Calculations on cubic LiTl₂InF₆ (Fm3̄m) with r2SCAN shifted to the HSE06 gap yield a n(0) of 1.78, an optical permittivity ε_opt of 3.15, a refractive index at a wavelength of 589 nm of 1.81, an Abbe coefficient of 33, an optical absorption edge at 1 μm⁻¹ (direct transitions only) of 5.18 eV and a calculated optical absorption onset relative to E_g of 0.03 eV. With r2SCAN+rVV10 shifted to the HSE06 gap, we obtain for tetragonal Cs₂KCd₂Br₇ (I4/mmm) a n(0) of 1.83, an optical permittivity ε_opt of 3.35, a refractive index at a wavelength of 589 nm of 1.89, an optical anisotropy Δn in the long-wavelength limit of 0.006, a birefringence value (Δn) at λ = 589 nm of 0.004 and an Abbe coefficient of 18.